Computed values

1. Sc2Mo3Mn4Ga3C6 [P-62m]: r2SCAN bulk modulus K 159 GPa
2. Bi2VO4 [P21/c]: r2SCAN+U+rVV10 volumetric mass density 8.23 g/cm³, energy above the convex hull of competing phases 56 meV/atom
3. Ca2MoCu [Pmma]: r2SCAN volumetric mass density 3.69 g/cm³, energy above the convex hull of competing phases 63 meV/atom, atomisation energy per atom 3.42 eV atom⁻¹, DOS at the Fermi level 0.73 per eV per atom
4. CuSiO3 [Amm2]: r2SCAN+U+rVV10 bulk modulus K 89 GPa
5. MnGaSi [P4/mmm]: r2SCAN enthalpy of formation -0.15 eV atom⁻¹
6. RbInO2 [I-42d], (101) facet: r2SCAN+rVV10 surface energy 0.95 J/m²
7. Ti2Ru2Si [P-3m1]: r2SCAN magnetic moment 0.00 Bohr magnetons per atom
8. CoMn2S3 [Cmc21]: r2SCAN+rVV10 volumetric mass density 3.67 g/cm³, energy above the convex hull of competing phases 22 meV/atom, atomisation energy per atom 4.40 eV atom⁻¹
9. α-Ga2O3 [R-3c], (0001) surface: r2SCAN surface energy 1.23 J/m²
10. MnCoSi2 [P21]: r2SCAN largest local moment 1.79 Bohr magnetons, volume magnetization μ0M 0.54 T, spin polarization ratio at the Fermi energy (absolute value) 68 %, lowest energy among non-FM spin configurations, referenced to FM 17 meV per magnetic atom
11. CuMn2S3 [Ibam]: r2SCAN largest local moment 4.08 Bohr magnetons, volume magnetization μ0M 0.00 T, lowest energy among non-FM spin configurations, referenced to FM -79 meV per magnetic atom
12. Na3CrF5 [Cm]: r2SCANh largest local moment 3.12 Bohr magnetons, volume magnetization μ0M 0.00 T, lowest energy among non-FM spin configurations, referenced to FM -16 meV per magnetic atom
13. ScIrZnGa [F-43m], (110) facet: r2SCAN work function 4.13 eV
14. Cu3CrTe2S2 [Cmm2]: r2SCAN shear modulus G 19 GPa, elastic modulus (E) 49 GPa
15. Mn3Al5 [I4/mmm]: r2SCAN largest local moment 3.16 Bohr magnetons, volume magnetization μ0M 0.29 T, spin polarization ratio at the Fermi energy (absolute value) 24 %, lowest energy among non-FM spin configurations, referenced to FM -40.9 meV per magnetic atom
16. MgAl2O4 [I-42m]: r2SCAN enthalpy of formation -3.06 eV atom⁻¹ [lab value: MgAl2O4 (spinel, Fd-3m): formation enthalpy = -2310.4 kJ/mol (298 K)]